DFT results

MgMn$_{3}$SSe$_{3}$ (#156) by PET-OMat-S (machine-learned potential) -> Voigt–Reuss–Hill shear modulus 15.33 GPa, aggregate Young's modulus Y (VRH) 41.77 GPa, C11 72.60 GPa, C12 42.42 GPa, C13 36.86 GPa, C33 77.81 GPa
SrTlO6Br (P312) by DFT (PBEsol) -> Voigt–Reuss–Hill shear modulus 32.72 GPa, aggregate Young's modulus Y (VRH) 86.80 GPa, C11 168.9 GPa, C12 103.9 GPa, C13 45.31 GPa, C33 91.07 GPa
titanium chromium nitride Ti$_{4}$CrN$_{5}$ (#139) by MACE-MPA-0 (machine-learned potential) -> Voigt–Reuss–Hill shear modulus 138.9 GPa, aggregate Young's modulus Y (VRH) 349.8 GPa, C11 438.0 GPa, C12 196.0 GPa, C13 109.6 GPa, C33 469.5 GPa
Sc-Au-In-Ga compound Sc$_{8}$Au$_{6}$InGa (#12) by PET-OMAD-S (machine-learned potential) -> Voigt–Reuss–Hill shear modulus 35.55 GPa, aggregate Young's modulus Y (VRH) 95.39 GPa, Poisson's ratio (Voigt–Reuss–Hill average) 0.342, isotropic aggregate V$_{P}$ 3.976 km s⁻¹, transverse elastic wave velocity in the polycrystal 1.949 km s⁻¹, θ$_{D}$^el 243.6 K
Pt-Pd-Co compound PtPdCo$_{3}$ (#44) by MACE-MPA-0 (machine-learned potential) -> Voigt–Reuss–Hill shear modulus 80.68 GPa, aggregate Young's modulus Y (VRH) 213.3 GPa, Poisson's ratio (Voigt–Reuss–Hill average) 0.322, isotropic aggregate V$_{P}$ 5.023 km s⁻¹, transverse elastic wave velocity in the polycrystal 2.575 km s⁻¹, θ$_{D}$^el 364.7 K
Hg$_{2}$SnSiP$_{4}$ (#39) by PET-MAD-S 1.6+D3(BJ) (machine-learned potential) -> Voigt–Reuss–Hill shear modulus 33.06 GPa, aggregate Young's modulus Y (VRH) 85.92 GPa, frequency of the highest optical mode at Γ in the computed cell 474.0 cm⁻¹, ΔE vs. I$\bar{4}$ order 23.70 meV atom⁻¹, Poisson's ratio (Voigt–Reuss–Hill average) 0.299, isotropic aggregate V$_{P}$ 4.355 km s⁻¹
Sc$_{4}$As$_{2}$PSe (#123) by PET-OMat-S (machine-learned potential) -> Voigt–Reuss–Hill shear modulus 55.72 GPa, aggregate Young's modulus Y (VRH) 138.0 GPa, C11 203.9 GPa, C12 30.19 GPa, C13 30.15 GPa, C33 203.2 GPa
Ba2InO4 (I4/mmm) by SevenNet-l3i5 (machine-learned potential) -> Voigt–Reuss–Hill shear modulus 36.63 GPa, aggregate Young's modulus Y (VRH) 95.84 GPa, C11 134.8 GPa, C12 49.08 GPa, C13 59.33 GPa, C33 147.1 GPa
Nb-Mn-Mg compound Nb$_{6}$MnMg (#200), on the lattice of Nb6MnAl by DFT (r2SCAN) -> Voigt–Reuss–Hill shear modulus 54.85 GPa, aggregate Young's modulus Y (VRH) 149.7 GPa, C11 333.1 GPa, C12 109.7 GPa, C44 32.59 GPa, Poisson's ratio (Voigt–Reuss–Hill average) 0.364
potassium thallium iodide KTlI$_{2}$ (#166) by N12 -> Voigt–Reuss–Hill shear modulus 5.83 GPa, aggregate Young's modulus Y (VRH) 15.08 GPa, C11 19.50 GPa, C12 6.93 GPa, C13 10.05 GPa
Ta-Ag compound Ta$_{3}$Ag (#223) by PET-MAD-S 1.6 (machine-learned potential) -> Voigt–Reuss–Hill shear modulus 50.30 GPa, aggregate Young's modulus Y (VRH) 137.6 GPa, C11 302.6 GPa, C12 109.9 GPa, C44 31.53 GPa, Poisson's ratio (Voigt–Reuss–Hill average) 0.368
CrFe3Te4 (P-43m) by MACE-MPA-0 (machine-learned potential) -> Voigt–Reuss–Hill shear modulus 13.07 GPa, aggregate Young's modulus Y (VRH) 27.67 GPa, C11 20.37 GPa, C12 5.48 GPa, C44 19.05 GPa, Poisson's ratio (Voigt–Reuss–Hill average) 0.058
InAl$_{4}$P$_{4}$Sb (#44) by DFT (PBEsol) -> Voigt–Reuss–Hill shear modulus 37.06 GPa, aggregate Young's modulus Y (VRH) 95.46 GPa, Poisson's ratio (Voigt–Reuss–Hill average) 0.288, empirically estimated Vickers hardness 5.597 GPa, isotropic aggregate V$_{P}$ 6.051 km s⁻¹
Mn4FeRu3Ni4Al4 (P-43m) by MACE-MPA-0 (machine-learned potential) -> Voigt–Reuss–Hill shear modulus 73.70 GPa, aggregate Young's modulus Y (VRH) 194.3 GPa, C11 222.9 GPa, C12 156.1 GPa, C44 124.2 GPa, Poisson's ratio (Voigt–Reuss–Hill average) 0.318
potassium indium arsenide KInAs (#12) by MACE-MPA-0 (machine-learned potential) -> Voigt–Reuss–Hill shear modulus 8.11 GPa, aggregate Young's modulus Y (VRH) 21.91 GPa, Poisson's ratio (Voigt–Reuss–Hill average) 0.351, isotropic aggregate V$_{P}$ 2.990 km s⁻¹, transverse elastic wave velocity in the polycrystal 1.435 km s⁻¹, θ$_{D}$^el 151.1 K
hafnium tungsten vanadium carbide HfWV$_{2}$C$_{4}$ (#12) by PET-OMat-S (machine-learned potential) -> Voigt–Reuss–Hill shear modulus 166.0 GPa, aggregate Young's modulus Y (VRH) 411.3 GPa, Poisson's ratio (Voigt–Reuss–Hill average) 0.239, isotropic aggregate V$_{P}$ 6.827 km s⁻¹, transverse elastic wave velocity in the polycrystal 3.999 km s⁻¹, θ$_{D}$^el 607.8 K
Zn3P2O8 (P-1) by DFT (r2SCAN) -> Voigt–Reuss–Hill shear modulus 40.49 GPa, aggregate Young's modulus Y (VRH) 105.2 GPa, Poisson's ratio (Voigt–Reuss–Hill average) 0.299, isotropic aggregate V$_{P}$ 5.658 km s⁻¹, transverse elastic wave velocity in the polycrystal 3.030 km s⁻¹
uranium nickel silicide UNi$_{2}$Si$_{2}$ (#129) by MACE-MPA-0 (machine-learned potential) (remark: not the ground state) -> Voigt–Reuss–Hill shear modulus 61.84 GPa, aggregate Young's modulus Y (VRH) 161.7 GPa, C11 222.8 GPa, C12 79.92 GPa, C13 116.1 GPa, C33 186.9 GPa
Rh-Cu-Al compound RhCuAl$_{4}$ (#12) by MACE-MPA-0 (machine-learned potential) -> Voigt–Reuss–Hill shear modulus 47.28 GPa, aggregate Young's modulus Y (VRH) 126.8 GPa, Poisson's ratio (Voigt–Reuss–Hill average) 0.341, isotropic aggregate V$_{P}$ 6.059 km s⁻¹, transverse elastic wave velocity in the polycrystal 2.975 km s⁻¹, θ$_{D}$^el 410.6 K
Cs2N3I (P4/mbm), on the lattice of Cs2N3Br by DFT (r2SCAN) -> Voigt–Reuss–Hill shear modulus 10.72 GPa, aggregate Young's modulus Y (VRH) 27.99 GPa, C11 38.95 GPa, C12 16.40 GPa, C13 18.21 GPa
Pb2SiS4 (Ama2) by SevenNet-0 (machine-learned potential) -> Voigt–Reuss–Hill shear modulus 7.47 GPa, aggregate Young's modulus Y (VRH) 20.17 GPa, Poisson's ratio (Voigt–Reuss–Hill average) 0.350, isotropic aggregate V$_{P}$ 2.485 km s⁻¹, transverse elastic wave velocity in the polycrystal 1.192 km s⁻¹, θ$_{D}$^el 135.1 K
Sr-Pd-Cu-Zn compound Sr$_{4}$PdCuZn$_{2}$ (#189) by PET-OMat-S (machine-learned potential) -> Voigt–Reuss–Hill shear modulus 15.95 GPa, aggregate Young's modulus Y (VRH) 40.64 GPa, frequency of the highest optical mode at Γ in the computed cell 190.5 cm⁻¹, ΔE vs. P$\bar{6}$m2 order -4.917 meV atom⁻¹, Poisson's ratio (Voigt–Reuss–Hill average) 0.274, isotropic aggregate V$_{P}$ 3.595 km s⁻¹
La5Cu4Al (P4/mmm) by PET-OMat-S (machine-learned potential) -> Voigt–Reuss–Hill shear modulus 20.40 GPa, aggregate Young's modulus Y (VRH) 54.04 GPa, C11 75.02 GPa, C12 38.02 GPa, C13 41.30 GPa, C33 70.19 GPa
Ta-Pt compound TaPt$_{3}$ (#139) by MACE-MPA-0 (machine-learned potential) -> Voigt–Reuss–Hill shear modulus 106.1 GPa, aggregate Young's modulus Y (VRH) 283.4 GPa, C11 398.9 GPa, C12 232.1 GPa, C13 225.8 GPa, C33 412.9 GPa